DFT results

KNaSeF6 (space group P2_1/m) / r²SCAN / calculated energy gap 4.83 eV